tetragonal Co₂BaAs₂ (I4/mmm, No. 139), (101) slab, 3.7 Å thin film by PBEsol -> surface energy 1.1 J/m²
orthorhombic Zn₂CdMgO₄ (Amm2, No. 38), tin replacing cadmium, substitution level 1/4 by HSE06@PBE -> theoretical widest gap near the Fermi level 2.072 eV, theoretical gap between filled and empty levels 2.072 eV
InGaN2 (P3m1), (11-20) surface, 8.4 Å film by PBEsol -> ionization potential 5.5 eV
rhombohedral silver (Ag) (R3̄m, No. 166), (101̄1) slab, 12.3 Å thin film by LDA -> density of states within about 0.2 eV of the Fermi level 0.284 states/eV per atom
triclinic In₄Al₂As₅P (P1, No. 1) by PBEsol (remark: doubtful: the gap is so narrow that the bands may be inverted) -> hole mass (harmonic mean over directions) 0.063 m_e
trigonal ordered Sc₀.₅Ga₀.₅N (P3m1, No. 156), (112̄0) slab, 5.1 Å thin film by LDA -> electron affinity 3.3 eV
Ta3Ge4Si2 (C222), (001) surface, 6.7 Å film by SevenNet-l3i5 (machine-learned potential) -> surface energy 1.4 J/m²
CsCl-type SiRu by PET-OMat-S (machine-learned potential) -> volume 13 Å³ per atom
NaLiTi2O4 (C2/m), (010) surface, 7.3 Å film by LDA -> work function 2.3 eV
monoclinic Ti₂ZrHfO₈ (Cm, No. 8), aluminum replacing titanium (site 1 of 2), substitution level 1/6 by PBE+U -> net spin moment of the cell 1 μB, largest spin moment on one atom 0.233 μB
CuPt-type In₀.₅Ga₀.₅P, neutral gallium-on-indium antisite, 28 atoms per supercell by PBE -> theoretical widest gap near the Fermi level 0.825 eV, theoretical gap between filled and empty levels 0.825 eV [measured: undoped In0.5Ga0.5P (CuPt-ordered, R3m): band gap 1.8 eV (298 K, spontaneously ordered sample, approximate value)]
gamma-germanium nitride (Fd3̄m, No. 227), tin replacing germanium (6-fold site), substitution level 1/12 by PBEsol -> lattice constant a 8.317 Å, mean distance from the doped site to its 6 nearest neighbours 2.110 Å, change in volume per atom 2.520 %
tetragonal NiCo₃Ta₈ (P422, No. 89) by PBE -> formation energy -0.2 eV per atom
cubic CoVSi (F4̄3m, No. 216), (110) slab, 11.5 Å thin film by PBEsol -> work function 4.2 eV
rhombohedral BiNa₂SbO₆ (R3, No. 146) by AM05 (remark: doubtful: it includes the strain energy of another functional's geometry) -> energy of mixing from NaSbO3 and NaBiO3 in the R-3 structure 1.637 meV/atom
trigonal CSi₂ (P3m1, No. 156), neutral carbon vacancy (site 2 of 2), 24 atoms per supercell by PBE -> mean outward shift of the defect site's first shell of neighbours -0.099 Å, largest shift of a host atom 0.208 Å
rhombohedral LaNaOSe (R3m, No. 160), neutral sodium vacancy, 28 atoms per supercell by r2SCAN (remark: doubtful: the moment doesn't fit the electron count, so bands are partly filled on this k-mesh) -> net spin moment of the cell 0.769 μB, largest spin moment on one atom 0.114 μB
ZnSiO3 (Ibam), In substituting for Si, 25% In by WC -> net spin moment of the cell 1 μB, largest spin moment on one atom 0.151 μB
rhombohedral InTi₃O₆ (R3, No. 146) by RPBE -> density of states within about 0.4 eV of the Fermi level 0.544 states/eV per atom, spin polarisation near the Fermi level 75.52 %, largest spin moment on one atom 0.954 μB
Mn2NiAuSb2 (R3m), (11-20) surface, 6.4 Å film by PBE -> net magnetic moment 1.4 μB per atom
wurtzite gallium nitride, (112̄0) slab, 11.1 Å thin film by Stillinger-Weber (force field) -> surface energy 2.4 J/m²
cubic CsSnBr3 (Pm-3m) by PBEsol -> volume 39 Å³ per atom
cubic ordered Si₀.₈₇₅Ge₀.₁₂₅ (P4̄3m, No. 215) by Tersoff (force field) -> volume 20 Å³ per atom
trigonal ordered WS₀.₇₅Se₁.₂₅ (P3m1, No. 156), neutral tungsten vacancy (site 1 of 4), 36 atoms per supercell by PBE+D3(BJ) (remark: doubtful) -> net spin moment of the cell 0.362 μB, largest spin moment on one atom 0.032 μB